PBE gives Hf1 Ni1 Ru1 Si2 (space group I-4m2) a ΔEf of -0.72 eV per atom.

RPBE+D3 gives Al2CTe (space group R3m) (remark: doubtful: it includes the strain energy of another functional's geometry) a ΔEf of 0.01 eV per atom.

rVV10 predicts that Re1 S4 Sn1 (space group P-6m2) has a ΔEf of -0.24 eV per atom.

revPBE gives Ni3Pd (space group P-6m2) (remark: doubtful: it includes the strain energy of another functional's geometry) a ΔEf of 0.13 eV per atom.

PET-OMat-S (machine-learned potential) predicts that Co7 Cu3 (space group P3m1) has a ΔEf of 0.08 eV per atom.

SevenNet-0 (machine-learned potential) predicts that CoAlNi (space group P3m1) has a ΔEf of -0.18 eV per atom.

PBE gives V2Se5 (space group I4/mmm) a ΔEf of -0.20 eV per atom.

SevenNet-l3i5 (machine-learned potential) predicts that Al1 S3 Y1 (space group R-3c) has a ΔEf of -1.41 eV per atom.

optB88-vdW predicts that Ga1 Sb1 Se2 Te1 (space group R3m) (remark: doubtful: it includes the strain energy of another functional's geometry) has a ΔEf of -0.25 eV per atom.

r2SCAN gives K3TaNb2O9 (space group Cm) (remark: doubtful: it includes the strain energy of another functional's geometry) a ΔEf of -2.87 eV per atom.

PBE gives Au2PdIn (space group Pmmm) a ΔEf of -0.28 eV per atom.

LAK predicts that Ge2 Sb1 Sc1 Te5 (space group P3m1) (remark: doubtful: it includes the strain energy of another functional's geometry) has a ΔEf of -0.31 eV per atom.

PBE gives Ba1 Nb2 O6 Pb1 (space group Fm-3m) a ΔEf of -2.45 eV per atom.

PBE+U gives O6 Rh2 V1 (space group P42/mnm) a ΔEf of -1.68 eV per atom.

PET-OMAD-S (machine-learned potential) gives S7 Se1 Sn4 (space group R3m) a ΔEf of -0.42 eV per atom.

rSCAN gives CuAu-type InGaAs2 a ΔEf of -0.40 eV per atom.